Calculated properties

reaction FeOCl(g) + e⁻ → FeCl⁻(g) + O(g) by ωB97M-V//ωB97X-D3(BJ) (remark: not checked against measurements; unsure, as CCSD(T) disagrees; a ground state's spin is unsure) → thermochemical onset at 0 K 2.67 eV
gaseous InMe(NMe3), name: methyl(trimethylamine)indium by binary-encounter-Bethe (BEB) theory on Hartree-Fock orbitals with an ωB97M-V threshold (remark: not checked against measurements) → total cross section for ionization by electron impact at 50 eV 17.3 Å², total cross section for ionization by electron impact at 70 eV 18.2 Å², total cross section for ionization by electron impact at 100 eV 17.6 Å², total cross section for ionization by electron impact at 200 eV 14.1 Å², total cross section for ionization by electron impact at 500 eV 8.36 Å², total cross section for ionization by electron impact at 1000 eV 5.11 Å²
CCHCHCC(C)O(ads) → CCHCHC(ads) + CCO(ads) on Ir(111) by r2SCAN+rVV10//rev-vdW-DF2 (remark: the same calculation in rev-vdW-DF2 missed its lab check) → transition-state energy relative to the adsorbed reactant 0.53 eV
the reaction CH3OH* → CH3O* + H* on Co(0001) by optB88-vdW//rev-vdW-DF2 (remark: the same calculation in rev-vdW-DF2 missed its lab check) → transition-state energy relative to the adsorbed reactant 0.85 eV, saddle-point energy with respect to the gaseous reactant 0.23 eV